Cd5ZnS2Te4 (P1), P substituting for Te (site 3 of 4), 1 in 8 by HSE06 => calculated widest DOS gap near the Fermi level E_F 1.193 eV, calculated occupied-unoccupied gap 0.000 eV
TiTa₂ (I4/mmm, tetragonal), (110) facet, 7.0 Å film by r2SCAN+SOC => surface formation energy 2.3 J m-2
Sn₂Ge₃S₂Se₃ (Cm, monoclinic) by r2SCAN => calculated widest DOS gap near the Fermi level E_F 0.275 eV, calculated occupied-unoccupied gap 0.275 eV
Mg2SeS (P4/mmm) by MACE-MPA-0+D3(BJ) (machine-learned potential) => volume 18 A^3/atom
Sr₂Pt₃GaSi₄ (P-4m2, tetragonal), V_Si[0] center (site 3 of 3), 30-atom cell, from the pure elements by r2SCAN => E_f 1.4 eV
TaTi₄C₅ (I4/m, tetragonal), F_C center (next to 2 Ta and 4 Ti), 1 in 15 by PBEsol+DMFT => maximum PM-phase persistent d-shell moment 0.053 Bohr magnetons, maximum short-time (τ = 0) d-shell moment 1.511 Bohr magnetons
Cd₂HgZn₃S₆ (Pm, monoclinic), Cd_Zn[0] center (site 1 of 3), 24-atom cell, from the pure elements by BEEF-vdW (remark: doubtful: it includes the strain energy of another functional's geometry) => E_f 0.7 eV
Mg₃IrAu₂ (P4/mmm, tetragonal), (110) facet, 8.8 Å film by optB86b-vdW => work function Φ 4.4 eV
BaCa₂Mg (C2/m, monoclinic), La_Ba center, 1 in 8 by HSE06 => D(E) averaged from about 0.4 eV below to about 0.4 eV above E_F 0.897 states/eV per atom
SiSTe (P2₁/c, monoclinic), two-dimensional crystal, 2 layers by TASK => ionization potential (IP) 5.9 eV
Ag4Cu3Al (R3m) by r2SCAN => a 2.807 angstrom, cell length c 52.65 angstrom
Hg₄ZnSeTe₄ (I-4, tetragonal), Cd_Hg center, 1 in 12 by PET-OMat-S (machine-learned potential) => ΔE_sub -0.6 eV
RbLiCdS₂ (I-4m2, tetragonal), Na_Li center, 1 in 5 by r2SCAN => calculated widest DOS gap near the Fermi level E_F 2.419 eV, calculated occupied-unoccupied gap 2.419 eV
Zr₄As₃N (Pm-3m, cubic) by PBEsol => volume 18 A^3/atom
Cr₂Te₂BrI (Pmm2, orthorhombic), two-dimensional crystal, 1 layer by rVV10 => total magnetic moment per atom 1.0 Bohr magnetons per atom
SnGe₃ (Imm2, orthorhombic), (010) facet, 13.7 Å film, hydrogen-capped by r2SCAN => D(E) averaged from about 0.2 eV below to about 0.2 eV above E_F 0.022 states/eV per atom
PtAuBi2 (R-3m) by r2SCAN+rVV10 (remark: doubtful: it includes the strain energy of another functional's geometry) => formation energy from the elements -0.1 eV/atom
CaAlSiN₃ (P2₁, monoclinic), (100) facet, 4.9 Å film by r2SCAN+D3(BJ) => EA 1.1 eV
Nb₄Mo₅ (P-3m1, trigonal), V_Mo[0] center (next to 8 Nb), 36-atom cell, Nb-rich by r2SCAN => E_f 2.9 eV
Mg₃LaAl₈ (P3, trigonal), Mg_Al[0] center (site 2 of 4), 36-atom cell, from the pure elements by PET-OMAD-S (machine-learned potential) => E_f 0.3 eV
Ag3AsS4 (Pmn21) by HSE06 => calculated direct band gap 1.651 eV
TiTaNb3 (P-1), neutral Ti vacancy, 30-atom cell, from the pure elements by PET-OMAD-S (machine-learned potential) => E_f 2.6 eV
Sr₂Pt₃AuGa₄ (C222, orthorhombic) by r2SCAN => a 6.318 angstrom, unit-cell parameter b 6.446 angstrom, cell length c 9.930 angstrom
Mn₂As (F-43m, cubic), (110) facet, 5.8 Å film by PBEsol+SOC (remark: doubtful: the run may have ended in a false, metastable or unconverged electronic or spin state) => D(E) averaged from about 0.2 eV below to about 0.2 eV above E_F 1.141 states/eV per atom, maximum spin magnetic moment on a single atom 2.631 Bohr magnetons, highest atom-resolved orbital moment m_L in absolute value 0.017 Bohr magnetons